Calculated properties

Compound; Space group; Method; Result; measured
Y2Ag2NpS6; C2/m; r2SCAN shifted to the HSE06 gap; "long-wavelength limit of the optical refractive index n∞ 2.45; ε∞ 5.99; n at 589 nm 2.64; birefringence in the long-wavelength limit 0.118; birefringence Δn at 589 nm 0.126; energy at which direct absorption first reaches 1 per micrometre 2.38 eV"; -
(H3O)Fe(AsF6)2F; Pnma; r2SCAN+U+rVV10 shifted to the HSE06 gap; "long-wavelength limit of the optical refractive index n∞ 1.45; ε∞ 2.12; n at 589 nm 1.46; birefringence in the long-wavelength limit 0.018; birefringence Δn at 589 nm 0.019; νd 73"; -
RbNaOsCl6; C2; r2SCAN+rVV10 shifted to the HSE06 gap; "long-wavelength limit of the optical refractive index n∞ 1.78; ε∞ 3.18; n at 589 nm 1.90; birefringence in the long-wavelength limit 0.029; birefringence Δn at 589 nm 0.085; energy at which direct absorption first reaches 1 per micrometre 1.67 eV"; -
Gd4Cr4O11; P1; r2SCAN+U shifted to the HSE06 gap; "long-wavelength limit of the optical refractive index n∞ 2.32; ε∞ 5.40; n at 589 nm 2.49; birefringence in the long-wavelength limit 0.200; birefringence Δn at 589 nm 0.407; energy at which direct absorption first reaches 1 per micrometre 2.63 eV"; -
jarlite-type Na2Sr7Al6F34; -; r2SCAN shifted to the HSE06 gap; "long-wavelength limit of the optical refractive index n∞ 1.43; ε∞ 2.04; n at 589 nm 1.43; birefringence in the long-wavelength limit 0.007; birefringence Δn at 589 nm 0.008; νd 120"; -
C2H12FN6O3P; Cm; r2SCAN+rVV10 shifted to the HSE06 gap; "long-wavelength limit of the optical refractive index n∞ 1.53; ε∞ 2.33; n at 589 nm 1.54; birefringence in the long-wavelength limit 0.056; birefringence Δn at 589 nm 0.059; νd 56"; -
delta-magnesium tetrahydroborate; -; r2SCAN shifted to the HSE06 gap; "long-wavelength limit of the optical refractive index n∞ 1.61; ε∞ 2.59; n at 589 nm 1.63; birefringence in the long-wavelength limit 0.011; birefringence Δn at 589 nm 0.012; νd 47"; -
Li2Mg3PaSe6; C2/m; r2SCAN shifted to the HSE06 gap; "long-wavelength limit of the optical refractive index n∞ 2.31; ε∞ 5.33; n at 589 nm 2.39; birefringence in the long-wavelength limit 0.030; birefringence Δn at 589 nm 0.035; energy at which direct absorption first reaches 1 per micrometre 3.18 eV"; -
Cs2CaCu2Cl6; C2/m; r2SCAN+rVV10 shifted to the HSE06 gap; "long-wavelength limit of the optical refractive index n∞ 1.73; ε∞ 2.99; n at 589 nm 1.76; birefringence in the long-wavelength limit 0.026; birefringence Δn at 589 nm 0.025; νd 36"; -
(H3O)F; Pnma; r2SCAN+rVV10 shifted to the HSE06 gap; "long-wavelength limit of the optical refractive index n∞ 1.40; ε∞ 1.97; n at 589 nm 1.41; birefringence in the long-wavelength limit 0.066; birefringence Δn at 589 nm 0.067; νd 120"; -
GeVMoO6; Pc; r2SCAN+U shifted to the HSE06 gap; "long-wavelength limit of the optical refractive index n∞ 2.65; ε∞ 7.01; n at 589 nm 1.80; birefringence in the long-wavelength limit 0.036; birefringence Δn at 589 nm 1.361; energy at which direct absorption first reaches 1 per micrometre 1.47 eV"; -
CaFeP4O12; C2/c; r2SCAN+U shifted to the HSE06 gap; "long-wavelength limit of the optical refractive index n∞ 1.61; ε∞ 2.58; n at 589 nm 1.62; birefringence in the long-wavelength limit 0.023; birefringence Δn at 589 nm 0.024; νd 69"; -
C5H5AgO4; P21; r2SCAN+rVV10 shifted to the HSE06 gap; "long-wavelength limit of the optical refractive index n∞ 1.68; ε∞ 2.84; n at 589 nm 1.71; birefringence in the long-wavelength limit 0.098; birefringence Δn at 589 nm 0.108; νd 44"; -
Sr2LaInSe4; P2/m; r2SCAN+rVV10 shifted to the HSE06 gap; "long-wavelength limit of the optical refractive index n∞ 2.58; ε∞ 6.66; n at 589 nm 3.00; birefringence in the long-wavelength limit 0.137; birefringence Δn at 589 nm 0.502; energy at which direct absorption first reaches 1 per micrometre 2.00 eV"; -
HfPoSe4; P2/m; r2SCAN shifted to the HSE06 gap with spin–orbit coupling; "long-wavelength limit of the optical refractive index n∞ 3.71; ε∞ 13.7; n at 589 nm 4.42; birefringence in the long-wavelength limit 0.864; birefringence Δn at 589 nm 1.591; energy at which direct absorption first reaches 1 per micrometre 1.21 eV"; -
LiTl2CoF6; Immm; r2SCAN+U shifted to the HSE06 gap; "long-wavelength limit of the optical refractive index n∞ 1.87; ε∞ 3.50; n at 589 nm 2.10; energy at which direct absorption first reaches 1 per micrometre 2.15 eV; computed absorption onset energy minus bandgap 0.18 eV; energy at which direct absorption first reaches 10 per micrometre 2.41 eV"; -
Nd2Cu(SO4)2(TeO3)2; P-1; r2SCAN shifted to the HSE06 gap; "long-wavelength limit of the optical refractive index n∞ 1.77; ε∞ 3.12; n at 589 nm 1.79; birefringence in the long-wavelength limit 0.081; birefringence Δn at 589 nm 0.089; νd 55"; -
RaSr2P2; P-3m1; r2SCAN+rVV10 shifted to the HSE06 gap; "long-wavelength limit of the optical refractive index n∞ 2.48; ε∞ 6.17; n at 589 nm 2.90; birefringence in the long-wavelength limit 0.054; birefringence Δn at 589 nm 0.004; energy at which direct absorption first reaches 1 per micrometre 2.15 eV"; -
K2SrV3F12; C2/m; r2SCAN+U shifted to the HSE06 gap; "long-wavelength limit of the optical refractive index n∞ 1.96; ε∞ 3.83; n at 589 nm 1.27; birefringence in the long-wavelength limit 0.967; birefringence Δn at 589 nm 0.522; energy at which direct absorption first reaches 1 per micrometre 0.94 eV"; -
Ba2Si3O8; P21; r2SCAN shifted to the HSE06 gap; "long-wavelength limit of the optical refractive index n∞ 1.62; ε∞ 2.64; n at 589 nm 1.64; birefringence in the long-wavelength limit 0.022; birefringence Δn at 589 nm 0.023; νd 67"; Ba2Si3O8 (orthorhombic): refractive index 1.62 (single crystal, at 589 nm, least principal value)
Na2TlAg3Br6; C2/m; r2SCAN+rVV10 shifted to the HSE06 gap; "long-wavelength limit of the optical refractive index n∞ 2.07; ε∞ 4.30; n at 589 nm 2.15; birefringence in the long-wavelength limit 0.032; birefringence Δn at 589 nm 0.040; νd 18"; -
Cs2KTaPo4; I-42m; r2SCAN+rVV10 shifted to the HSE06 gap; "long-wavelength limit of the optical refractive index n∞ 2.43; ε∞ 5.91; n at 589 nm 2.95; birefringence in the long-wavelength limit 0.026; birefringence Δn at 589 nm 0.057; energy at which direct absorption first reaches 1 per micrometre 1.79 eV"; -
2D layered perovskite caesium antimony iodide; -; r2SCAN+rVV10 shifted to the HSE06 gap; "long-wavelength limit of the optical refractive index n∞ 2.47; ε∞ 6.12; n at 589 nm 3.24; birefringence in the long-wavelength limit 0.012; birefringence Δn at 589 nm 0.080; energy at which direct absorption first reaches 1 per micrometre 1.93 eV"; -
Cu6OF11; P1; r2SCAN shifted to the HSE06 gap; "long-wavelength limit of the optical refractive index n∞ 2.01; ε∞ 4.04; n at 589 nm 2.59; birefringence in the long-wavelength limit 0.308; birefringence Δn at 589 nm 0.658; energy at which direct absorption first reaches 1 per micrometre 2.10 eV"; -